First-principles data

Crystal & Symmetry & Case & Functional & Remark & Result \\
\hline
Ag$_8$As & I4/mmm & - & HSE06 & - & density of states within about 0.4 eV of the Fermi level 0.252 states/eV per atom \\
Cu8Zn2GaGe & P-1 & - & GGA-PBEsol & - & density of states within about 0.4 eV of the Fermi level 0.267 states/eV per atom; energy of mixing from Cu4ZnGa and Cu4ZnGe in the C2/m structure 0.099 meV/atom \\
Ti$_6$CuZn & P4/mmm & - & HISS & - & density of states within about 0.4 eV of the Fermi level 0.848 states/eV per atom \\
Zr8C3N2 & C2/m & neutral O interstitial, 26-atom cell & GAM & - & density of states within about 0.4 eV of the Fermi level 0.366 states/eV per atom \\
La$_2$Pd$_4$AgSi$_3$ & P$\bar{4}$m2 & - & GGA-PBEsol & - & density of states within about 0.4 eV of the Fermi level 0.584 states/eV per atom \\
ordered Zr$_{0.5}$Ti$_{0.5}$Fe & P4/mmm & - & HISS & doubtful: the average over energy may be far from the value at the Fermi level itself, and can even change the other way & density of states within about 0.4 eV of the Fermi level 0.140 states/eV per atom \\
Ti$_5$Ge$_3$ & P6$_3$/mcm & substitutional Ni on the Ge site, 1 out of 12 & GGA-PBEsol & - & density of states within about 0.4 eV of the Fermi level 0.801 states/eV per atom \\
Ba$_4$MgIn & P4/mmm & - & HSE03 & - & density of states within about 0.4 eV of the Fermi level 0.912 states/eV per atom \\
Sc$_4$RhNi$_2$Zn & R$\bar{3}$m & substitutional Ru on the Rh site, 1 out of 4 & SOGGA & - & density of states within about 0.4 eV of the Fermi level 0.652 states/eV per atom \\
NbFe$_4$Rh & F$\bar{4}$3m & substitutional Hf on the Nb site, 1 out of 4 & HSE06 & - & density of states within about 0.4 eV of the Fermi level 0.507 states/eV per atom; spin polarisation near the Fermi level -31.57 %; net spin moment of the cell 47.22 μB; largest spin moment on one atom 3.171 μB \\
Ni$_2$AuGa & P4/mmm & neutral Au vacancy, 32-site supercell & r²SCAN & - & density of states within about 0.4 eV of the Fermi level 0.728 states/eV per atom \\
MoSi$_7$C$_8$ & I$\bar{4}$m2 & substitutional Ge on the Si site (site 1 of 2), 1 out of 14 & HSE06 & - & density of states within about 0.4 eV of the Fermi level 0.015 states/eV per atom; net spin moment of the cell 4 μB; largest spin moment on one atom 1.157 μB \\
Co$_3$Ag$_4$Cu$_5$ & P3m1 & - & GGA-PBEsol & - & density of states within about 0.4 eV of the Fermi level 0.591 states/eV per atom; spin polarisation near the Fermi level -47.15 %; largest spin moment on one atom 1.746 μB \\
Sr$_2$ScZrO$_6$ & C2/m & - & HSE06 & - & density of states within about 0.4 eV of the Fermi level 0.661 states/eV per atom \\
Hf2TiS2Se4 & P-3m1 & Nb substituting for Hf, 1 in 8 & LDA & - & density of states within about 0.4 eV of the Fermi level 0.371 states/eV per atom \\
Sr$_2$AuAl$_7$ & P4mm & neutral Sr self-interstitial, 40-site supercell & GGA-PBEsol & - & density of states within about 0.4 eV of the Fermi level 0.311 states/eV per atom \\
TaSnSSe$_3$ & - & substitutional Bi on the Se site (next to 1 Sn and 2 Ta) in a sheet, 4.17% Bi substitution & r²SCAN & - & density of states within about 0.4 eV of the Fermi level 0.253 states/eV per atom \\
Ti4GaN2 & Cmcm & Ge substituting for Ga, 1 in 6 & GGA-PBEsol & - & density of states within about 0.4 eV of the Fermi level 0.462 states/eV per atom \\
RuAg2Zn5 & C2/m & Mg substituting for Zn (next to 4 Ru and 8 Zn), 1 in 20 & GGA-PBEsol & doubtful: the average over energy may be far from the value at the Fermi level itself, and can even change the other way & density of states within about 0.4 eV of the Fermi level 0.376 states/eV per atom \\
Sc$_4$GeN$_3$ & P6$_3$/mmc & substitutional Sn on the Ge site, 1 out of 6 & HSE06 & - & density of states within about 0.4 eV of the Fermi level 0.160 states/eV per atom \\
Mg$_5$Zn & R32 & substitutional Al on the Zn site, 1 out of 8 & r2SCAN+SOC & - & density of states within about 0.4 eV of the Fermi level 0.318 states/eV per atom \\
Rh$_2$Si & Pnma & - & r2SCAN+rVV10 & - & density of states within about 0.4 eV of the Fermi level 0.638 states/eV per atom \\
ε-Fe2N-type ditungsten carbide & - & substitutional Br on the C site (site 1 of 2), 1 out of 9 & r²SCAN & - & density of states within about 0.4 eV of the Fermi level 0.507 states/eV per atom \\
Hf$_8$C$_2$N$_3$ & C2/m & - & LDA & - & density of states within about 0.4 eV of the Fermi level 0.450 states/eV per atom \\
ordered Ga$_{0.4}$Al$_{0.6}$ & R$\bar{3}$m & neutral Al self-interstitial, 65-site supercell & GGA-PBEsol & - & density of states within about 0.4 eV of the Fermi level 0.367 states/eV per atom \\
BaAl$_2$Sn$_2$ & P4/nmm & neutral Al-on-Sn antisite defect (4-fold site), 30-site supercell & GGA-PBEsol & - & density of states within about 0.4 eV of the Fermi level 0.376 states/eV per atom \\
SrAuF$_4$ & I4/mcm & substitutional O on the F site, 1 out of 16 & r²SCAN & - & density of states within about 0.4 eV of the Fermi level 0.344 states/eV per atom \\
V$_2$AlN & P6$_3$/mmc & neutral Al vacancy, 32-site supercell & MS-B86bl & - & density of states within about 0.4 eV of the Fermi level 0.667 states/eV per atom \\
Mg$_4$Pt$_5$Sn$_6$ & Cm & neutral Mg vacancy (site 4 of 4), 45-site supercell & HSE06 & - & density of states within about 0.4 eV of the Fermi level 0.351 states/eV per atom \\
AuCu3 & Pmmm & - & LDA & - & density of states within about 0.4 eV of the Fermi level 0.265 states/eV per atom \\
Ta$_3$Mo$_5$ & Im$\bar{3}$m & - & HSE12 & - & density of states within about 0.4 eV of the Fermi level 0.460 states/eV per atom \\
Ta$_3$NbV$_2$C$_3$ & Cm & neutral C vacancy (next to 2 Nb, 3 Ta and 1 V), 27-site supercell & r2SCAN+SOC & - & density of states within about 0.4 eV of the Fermi level 0.496 states/eV per atom \\